crystal & symmetry & theory & bulk modulus K [GPa] \\
\hline
Pt4CuSn & C2/m & MACE-MPA-0 (machine-learned potential) & 192 \\